Simulation summary

With HSE06-D3//r2SCAN+rVV10, we obtain for Cr(CO)6 on Si(100)-(2×1) with each dimer atom capped by a single H (undissociated, 0.85 molecules/nm²) (remark: not checked against measurements) an E_slab+ads − E_slab − E_ads,free of -0.52 eV.

Calculations on Ni4LuP2 [P42/mnm] (relaxed using the r2SCAN functional) with DFT-PBEsol yield a Fermi velocity averaged over the Fermi surface of 2.54 ×10⁵ m/s.

With RPBE, we obtain for Ru solute at the Σ17 (530)[001] symmetrical tilt GB in bcc Mo (solute concentration at the boundary of 1 atom/0.87 nm²) (remark: the same calculation in r2SCAN missed its lab check) an E_seg at the most favorable segregation site, relative to a substitutional site in bulk Mo (negative if bound) of -1.02 eV.

Calculations on a chromium-on-silicon substitution in beta-Si3N4 (charge -1, spin 3/2, about Cs symmetry, nucleus: Si with 4 N at 1.68 to 1.75 Å, 3.01 Å from the atom with the most spin) with r2SCAN on HSE06 geometries (remark: the isotropic part lacks core polarization) yield an isotropic hyperfine constant a(²⁹Si) of -6.67 MHz and an axial component b of the ²⁹Si hyperfine tensor (A∥ = a + 2b) of -0.69 MHz.

With harmonic transition-state theory on RPBE//rev-vdW-DF2, we obtain for the dissociation of adsorbed CH3CH(CH3)NCHCNC(CH2)CH2 into adsorbed CH3CH(CH2)NCHCNC(CH2)CH2 and H on Ni(111) a log₁₀ of the forward rate constant k_f (s⁻¹) at 200 °C of 2.7, a log₁₀ of the forward rate constant k_f (s⁻¹) at 300 °C of 4.4, a log₁₀ of the forward rate constant k_f (s⁻¹) at 400 °C of 5.6 and a log₁₀(k_−1/s⁻¹), reverse step, per site with θ = 1 for each reacting adsorbate, T = 300 °C of 8.4.

Calculations on the aqueous cleavage of the Sn-O bond of Sn(CH3)(OH)2-OSn(OH)2CH3 (a cluster model of a tin-oxo resist) by H2O2 (keeping its O-O bond) (3 further explicit waters, etchant at 1 mol/L, a path on which the metal first binds the new group) with ωB97M-V/C-PCM//B3LYP-D4 (remark: this method missed its lab check; the change with temperature is unreliable; the metal has fewer neighbors than in many solids, so may react far more easily than its film; the metal may hold too few waters; ωB97M-V's barriers on metals are below measured ones; forms with a further bridge, which can be much lower, were left out) yield a log10(k_Eyring/s⁻¹) per bond at 80 °C with 1 mol/L etchant of 7.4.

With r2SCAN ΔSCF on r2SCAN+rVV10 geometries, we obtain for a Si atom (bonded to 4 Br) of intact adsorbed SiBr4 on clean (010) face of orthorhombic NiSi (Pnma, shortest axis b) (adsorption density 0.89 nm⁻²) (remark: not checked against measurements; the thin slab distorts; the surface is metastable, as it has a lower form; at best metastable, as a reacted form is lower) a ΔBE(Si 2p3/2) vs. Si bonded to 4 Br in gas-phase SiBr4, after adding the work function Φ of the adsorbate-free surface of -2.18 eV, a Si 2p3/2 binding-energy shift excluding final-state relaxation, with the pre-adsorption surface work function added (reference: Si bonded to 4 Br in gas-phase SiBr4) of 0.63 eV and a screening contribution to the Si 2p3/2 binding energy shift with respect to Si bound to 4 Br in gaseous SiBr4, with the work function of the adsorbate-free surface added of -2.81 eV.

Calculations on an O atom (bonded to 1 In and 3 Ga; 3.82 Å from the defect) at an O vacancy (charge +2; the missing O was bonded to 3 In and 1 Ga; nearest metals In at 2.1 Å, Ga at 2.1 Å, In at 2.4 Å, In at 2.7 Å and Ga at 3.1 Å) in a-InGaO (In:Ga = 2:1) with DFT-r2SCAN (remark: not checked against measurements; a learned potential made the glass; without the cell's charged background, about 0.2 eV higher per unit of positive charge; with the core hole its sign may differ) yield an initial-state O 1s core-level shift (CLS) from the mean O binding energy in the defect-free film of 0.85 eV and a change in the atom's initial-state O 1s binding energy on introducing the defect of 0.38 eV.

Calculations on gaseous AlS (name: aluminium monosulfide) with ωB97M-V//ωB97X-D3(BJ) yield a cation energy change on optimisation from the neutral molecule's geometry of -0.20 eV and an energy change of the anion on relaxation from the neutral geometry of -0.05 eV.

Calculations on gaseous HfCl3(Me-amd) (name: trichloro(N,N'-dimethylacetamidinato)hafnium) with binary-encounter-Bethe (BEB) theory on Hartree-Fock orbitals with an ωB97M-V threshold (remark: not checked against measurements; Hartree-Fock's electronic state may differ from DFT's) yield a peak electron-impact total ionization cross section (TICS) of 25.8 Å² and an electron energy at the ionization cross section maximum of 76 eV.

Calculations on the gas-phase reaction ZrCp(NH2)3 → ZrCp(NH2)2 + NH2 with PBE0-D3(BJ) yield a Zr-N bond distance to the departing ligand in the reactant complex of 2.055 Å, a cumulative Wiberg-Mayer bond order of the leaving ligand to the remaining fragment of 1.03, a relaxed stretching force constant of the bond being broken of 281 N/m, a Bader charge of the leaving ligand in the reactant of -0.62 e and a non-ZPE-corrected dissociation energy to fragments in their unrelaxed geometries of 435 kJ/mol.

With PBEsol on r2SCAN geometries, we obtain for the model's 11 Ru atoms bonded to nine Ru and one O in the electrode in a stack of sandwich of non-crystalline SiO2 between ruthenium (0001) slabs enriched in oxygen by 1.1 atoms per nm² (remark: atoms' shifts narrowly missed their lab check; one small model of the interface) an average initial-state shift of the ruthenium 3d binding energy with respect to its mean value inside the electrode of -0.11 eV, a lowest initial-state Ru 3d chemical shift referenced to the mean peak position inside the electrode of -0.24 eV and a maximum initial-state contribution to the Ru 3d binding-energy shift, measured from the mean line inside the electrode of 0.09 eV.